Computed values

Crystal	Space group	Method	E_mix (ref. GaAlSe3 and GaAlTe3, both Cc) [meV/atom]
Ga2Al2Te5Se	No. 1	DFT-LDA	6.027